1. Mg2HgZnSe4 (space group I-42m): r2SCAN+rVV10 calculated EP at the smallest direct gap 6.62 eV
2. Ca2CdP2 (space group Cmc21): r2SCAN meta-GGA calculated EP at the smallest direct gap 0.44 eV
3. cubic perovskite potassium magnesium hydride: r2SCAN meta-GGA calculated EP at the smallest direct gap 9.69 eV
4. LaSc(BO3)2 (space group R-3): r2SCAN meta-GGA calculated EP at the smallest direct gap 0.25 eV
5. Be5Te3Se2 (space group I-4m2): r2SCAN meta-GGA calculated EP at the smallest direct gap 0.09 eV
6. magnesium indium telluride (space group I-4): r2SCAN+rVV10 calculated EP at the smallest direct gap 6.98 eV
7. perovskite calcium stannate: r2SCAN meta-GGA calculated EP at the smallest direct gap 0.00 eV
8. magnesium aluminate spinel, gap: HSE06, wavelength: 589, thickness: 500: r2SCAN meta-GGA calculated EP at the smallest direct gap 12.41 eV
9. Sb3AsTe6 (space group P21/m): r2SCAN+rVV10 calculated EP at the smallest direct gap 0.52 eV
10. ScSbTe3 (space group Pnma): r2SCAN+D4 calculated EP at the smallest direct gap 0.15 eV
11. Bi3SbTe6 (space group R3m): r2SCAN meta-GGA calculated EP at the smallest direct gap 0.39 eV
12. Cu3ZnV4O14 (space group P1), gap: HSE06, wavelength: 589, thickness: 500: r2SCAN+U calculated EP at the smallest direct gap 0.01 eV
13. CdSiP2 (space group I-42d): r2SCAN meta-GGA calculated EP at the smallest direct gap 0.00 eV
14. Na2HgGeTe4 (space group I-42m): r2SCAN meta-GGA calculated EP at the smallest direct gap 0.44 eV
15. BiTeCl (space group P63mc): r2SCAN+rVV10 calculated EP at the smallest direct gap 0.81 eV, calculated absorption onset offset E_onset − Eg 0.40 eV
16. chalcopyrite AGSe: r2SCAN meta-GGA calculated EP at the smallest direct gap 2.67 eV
17. CsTaSBr4 (space group C2): r2SCAN meta-GGA calculated EP at the smallest direct gap 0.00 eV
18. Co2Mn3O8 (space group Pmn21), gap: HSE06, wavelength: 589, thickness: 500: r2SCAN+U calculated EP at the smallest direct gap 0.04 eV
19. lithium ditungstate (space group P-1), gap: HSE06, wavelength: 589, thickness: 500: r2SCAN meta-GGA calculated EP at the smallest direct gap 0.02 eV
20. smirnite (Bi2O2(TeO3)), gap: HSE06, wavelength: 633, thickness: 500: r2SCAN meta-GGA calculated EP at the smallest direct gap 0.24 eV
21. SrAlSiN3 (space group Cc), gap: HSE06, wavelength: 589, thickness: 500: r2SCAN meta-GGA calculated EP at the smallest direct gap 0.00 eV
22. MnGeF6 (space group Fm-3m), gap: HSE06, wavelength: 193, thickness: 500: r2SCAN+U calculated EP at the smallest direct gap 0.00 eV
23. AgAlTe2 (space group I-42d): r2SCAN+rVV10 calculated EP at the smallest direct gap 3.54 eV
24. MgHg2Cd2Te5 (space group R3m), gap: HSE06, wavelength: 589, thickness: 30: r2SCAN+rVV10 calculated EP at the smallest direct gap 6.70 eV
25. Sr3GeO5 (space group P4/ncc): r2SCAN meta-GGA calculated EP at the smallest direct gap 0.45 eV
26. cadmium metagermanate (space group C2/c): r2SCAN meta-GGA calculated EP at the smallest direct gap 0.00 eV
27. cassiterite (tin dioxide), gap: G0W0, wavelength: 193, thickness: 500: r2SCAN meta-GGA calculated EP at the smallest direct gap 0.00 eV
28. LiMgAlMo3O12 (space group R-3): r2SCAN meta-GGA calculated EP at the smallest direct gap 0.06 eV
29. BaBi2O6 (space group P-31m), gap: HSE06, wavelength: 589, thickness: 500: r2SCAN meta-GGA calculated EP at the smallest direct gap 0.06 eV
30. LuWO4 (space group P2/c): r2SCAN+U calculated EP at the smallest direct gap 0.02 eV, calculated absorption onset offset E_onset − Eg 0.34 eV, 589 nm birefringence 0.139, 589 nm refractive index 2.30
31. Zn5SeS4 (space group I-4m2): r2SCAN meta-GGA calculated EP at the smallest direct gap 6.82 eV
32. Ag2BeSiS4 (space group I-4), gap: G0W0, wavelength: 248, thickness: 500: r2SCAN+rVV10 calculated EP at the smallest direct gap 1.96 eV